r2SCAN+rVV10 and r2SCAN predicts that AgCd$_2$InS$_4$ in Cm (remark: signs depend on the cell's orientation) has a piezoelectric stress coefficient (e11) of 0.20 C/m², a piezoelectric stress coefficient (e12) of -0.23 C/m², a piezoelectric stress coefficient (e13) of -0.02 C/m², a piezoelectric stress coefficient (e15) of 0.34 C/m², a piezoelectric stress coefficient (e24) of -0.09 C/m² and a piezoelectric stress coefficient (e26) of -0.17 C/m².
r²SCAN predicts that hexagonal calcium monoaluminate (remark: signs depend on the cell's orientation) has a piezoelectric stress coefficient (e14) of 0.00 C/m², a piezoelectric stress coefficient (e15) of -0.48 C/m², a piezoelectric stress coefficient (e31) of -0.22 C/m² and a piezoelectric stress coefficient (e33) of -0.51 C/m².
r²SCAN gives B$_6$O$_{12}$SZn$_4$ in I-43m (remark: signs depend on the cell's orientation) a piezoelectric stress coefficient (e14) of -0.06 C/m².
r2SCAN+rVV10 and r2SCAN predicts that Sr2MgAsP in Cmc21 (remark: signs depend on the cell's orientation) has a piezoelectric stress coefficient (e15) of 0.01 C/m², a piezoelectric stress coefficient (e24) of -0.35 C/m², a piezoelectric stress coefficient (e31) of 0.14 C/m², a piezoelectric stress coefficient (e32) of -0.37 C/m² and a piezoelectric stress coefficient (e33) of 0.31 C/m².
r²SCAN gives LuO$_{24}$Y$_{15}$ in C2 (remark: signs depend on the cell's orientation) a piezoelectric stress coefficient (e34) of -0.02 C/m² and a piezoelectric stress coefficient (e36) of 0.00 C/m².
r2SCAN+U+rVV10 and HSE06 gives H$_7$N$_2$O$_5$PV in P2$_1$ (remark: signs depend on the cell's orientation) a piezoelectric stress coefficient (e34) of 0.10 C/m² and a piezoelectric stress coefficient (e36) of -0.02 C/m².
r2SCAN+rVV10 and r2SCAN gives Mg2CdSe3 in Cc (remark: signs depend on the cell's orientation) a piezoelectric stress coefficient (e31) of 0.14 C/m², a piezoelectric stress coefficient (e32) of 0.13 C/m², a piezoelectric stress coefficient (e33) of -0.27 C/m² and a piezoelectric stress coefficient (e35) of 0.00 C/m².
r2SCAN+rVV10 and r2SCAN predicts that GaInMgTe$_4$ in I-4 (remark: signs depend on the cell's orientation) has a piezoelectric stress coefficient (e14) of 0.10 C/m², a piezoelectric stress coefficient (e15) of 0.04 C/m², a piezoelectric stress coefficient (e31) of 0.00 C/m² and a piezoelectric stress coefficient (e36) of 0.12 C/m².